Ti-terminated 312 MAX-type Ti₃AlC₂(0001)–Mo(110) interface by r2SCAN+rVV10 => ideal work of separation (W_sep) 4.87 J m-2, work of adhesion (lesser of the work of separation and twice the metal surface energy) 4.87 J m-2, contact angle 64 °, interfacial spacing d 2.46 angstrom
orthorhombic CuSbS₂(001)/monoclinic Lu₂SiO₅(201̄) by r2SCAN+rVV10 => separation work 0.76 J m-2, minimum interfacial distance 1.99 angstrom, interfacial dipole 0.35 eV